DFT results

Q: What does r2SCAN give for RuIrZn in I4mm?
A: The elastic modulus c11 is 483 GPa, the elastic modulus c12 is 96.4 GPa, the elastic modulus c13 is 160 GPa, the elastic modulus c33 is 306 GPa, the elastic modulus c44 is 99.9 GPa and the elastic modulus c66 is 133 GPa.

Q: What does r2SCAN give for La2Pd3Ge5 in Ibam?
A: The shear modulus G is 47.9 GPa, the Young modulus is 125 GPa, the Poisson's ratio is 0.30, the ρ is 8.15 g/cc, the modulus of hydrostatic compression is 106 GPa and the elastic anisotropy index Aᵁ is 0.13.

Task: estimate the r2SCAN+rVV10 result for C22H17P in P21.
Answer: average Bader volume of C 11.5 Å3, average Bader volume of H 6.5 Å3 and average Bader volume of P 15.4 Å3

Q: What does r2SCAN give for BaZn3Al2 in Cmcm?
A: The D(EF) is 0.28 per eV per atom.